Task: estimate the r2SCAN+rVV10 result for the ligand transfer F* + TiCl4 → Cl* + TiFCl3, which hands Cl to a top Sc atom (originally bonded to 5 F) on ScF₃(100), fivefold site (A = 1.62 nm² per surface cell).
Answer: new Cl–Sc bond length in the product 2.66 angstrom